formula	symmetry	system	method	density of electronic states g(E) within roughly 0.4 eV on either side of the Fermi level [states/eV per atom]
Ca8Bi5S	I-4	In substituting for Bi (site 1 of 2), 1 in 10	optB88-vdW	0.292